First-principles data

BaCuF4 [I4/mcm] (temperature: 300) was studied in Boltzmann equation in PET-OMat, on a structure that the potential relaxed and DFT didn't, where its phonon ⟨Γ/ω⟩ at 300 K (MLIP, BTE) equals 6.49 %, its coherence fraction κC/κL at 300 K (MLIP, BTE) equals 16.05 %, its 4-phonon scattering normalised by total scattering for heat-transporting modes at 300 K (phonon Boltzmann equation, MLFF) equals 21.3 % and its phonon MFP at 50% of cumulative κL at 300 K from the Boltzmann transport equation with an MLIP equals 16.2 nm. Within Boltzmann equation in PET-MAD, on a structure that the potential relaxed and DFT didn't, Cs4Na2Ti2O7 [P2_1/c] (temperature: 300) is found to have a phonon ⟨Γ/ω⟩ at 300 K (MLIP, BTE) of 8.25 %. Within Boltzmann equation in PET-MAD, on a structure that the potential relaxed and DFT didn't, KCaVO4 [Pna2_1] (temperature: 300) is found to have a phonon ⟨Γ/ω⟩ at 300 K (MLIP, BTE) of 12.05 %. Within Boltzmann equation in PET-OMat, on a structure that the potential relaxed and DFT didn't, AlTi(BO3)2 [R-3] (temperature: 300) is found to have a phonon ⟨Γ/ω⟩ at 300 K (MLIP, BTE) of 0.82 %, a coherence fraction κC/κL at 300 K (MLIP, BTE) of 1.57 %, a 4-phonon scattering normalised by total scattering for heat-transporting modes at 300 K (phonon Boltzmann equation, MLFF) of 3.4 % and a phonon MFP at 50% of cumulative κL at 300 K from the Boltzmann transport equation with an MLIP of 36.9 nm. K4NaCaNi6O12 [P1] (temperature: 300) was studied in Boltzmann equation in PET-OMat, on a structure that the potential relaxed and DFT didn't, where its phonon ⟨Γ/ω⟩ at 300 K (MLIP, BTE) equals 2.90 %, its coherence fraction κC/κL at 300 K (MLIP, BTE) equals 27.00 %, its 4-phonon scattering normalised by total scattering for heat-transporting modes at 300 K (phonon Boltzmann equation, MLFF) equals 13.0 % and its phonon MFP at 50% of cumulative κL at 300 K from the Boltzmann transport equation with an MLIP equals 10.1 nm. Be6B2S [Immm] (temperature: 300, grain: 20) was studied in Boltzmann equation in PET-MAD, on a structure that the potential relaxed and DFT didn't, where its phonon ⟨Γ/ω⟩ at 300 K (MLIP, BTE) equals 2.90 %, its coherence fraction κC/κL at 300 K (MLIP, BTE) equals 4.89 %, its 4-phonon scattering normalised by total scattering for heat-transporting modes at 300 K (phonon Boltzmann equation, MLFF) equals 13.6 % and its phonon MFP at 50% of cumulative κL at 300 K from the Boltzmann transport equation with an MLIP equals 27.2 nm. CaSn4Se5 [R-3m] (temperature: 300) was studied in Boltzmann equation in PET-MAD, on a structure that the potential relaxed and DFT didn't, where its phonon ⟨Γ/ω⟩ at 300 K (MLIP, BTE) equals 24.36 %. Within Boltzmann equation in PET-MAD, on a structure that the potential relaxed and DFT didn't, Cs3TaO4 [Pnma] (temperature: 300) is found to have a phonon ⟨Γ/ω⟩ at 300 K (MLIP, BTE) of 22.00 %. LiFeO2 [I4_1/amd] (temperature: 300) was studied in Boltzmann equation in PET-OMat, on a structure that the potential relaxed and DFT didn't, where its phonon ⟨Γ/ω⟩ at 300 K (MLIP, BTE) equals 8.56 %. Within Boltzmann equation in PET-OMat, on a structure that the potential relaxed and DFT didn't, Tb4MgAs4Te [I-4] (temperature: 300) is found to have a phonon ⟨Γ/ω⟩ at 300 K (MLIP, BTE) of 1.04 %, a coherence fraction κC/κL at 300 K (MLIP, BTE) of 8.82 %, a 4-phonon scattering normalised by total scattering for heat-transporting modes at 300 K (phonon Boltzmann equation, MLFF) of 5.0 % and a phonon MFP at 50% of cumulative κL at 300 K from the Boltzmann transport equation with an MLIP of 75.4 nm. KGeH3 [Pnma] (temperature: 300) was studied in Boltzmann equation in PET-MAD, on a structure that the potential relaxed and DFT didn't, where its phonon ⟨Γ/ω⟩ at 300 K (MLIP, BTE) equals 17.69 %. Within Boltzmann equation in PET-OMat, on a structure that the potential relaxed and DFT didn't, Lu3Ni2Sb3O14 [P2_1] (temperature: 300) is found to have a phonon ⟨Γ/ω⟩ at 300 K (MLIP, BTE) of 10.43 %. Within Boltzmann equation in PET-MAD, on a structure that the potential relaxed and DFT didn't, Sr3TeO6 [R3] (temperature: 300) is found to have a phonon ⟨Γ/ω⟩ at 300 K (MLIP, BTE) of 10.07 %. CuPtF6 [P-1] (temperature: 300) was studied in Boltzmann equation in PET-OMat, on a structure that the potential relaxed and DFT didn't, where its phonon ⟨Γ/ω⟩ at 300 K (MLIP, BTE) equals 5.95 %, its coherence fraction κC/κL at 300 K (MLIP, BTE) equals 12.57 %, its 4-phonon scattering normalised by total scattering for heat-transporting modes at 300 K (phonon Boltzmann equation, MLFF) equals 11.1 % and its phonon MFP at 50% of cumulative κL at 300 K from the Boltzmann transport equation with an MLIP equals 9.6 nm. MgCd2Sb2 [P4_2/nmc] (temperature: 300) was studied in Boltzmann equation in PET-MAD, on a structure that the potential relaxed and DFT didn't, where its phonon ⟨Γ/ω⟩ at 300 K (MLIP, BTE) equals 9.25 %. Within Boltzmann equation in PET-MAD, on a structure that the potential relaxed and DFT didn't, Cs2AgInAs2 [Ibam] (temperature: 300) is found to have a phonon ⟨Γ/ω⟩ at 300 K (MLIP, BTE) of 25.10 %.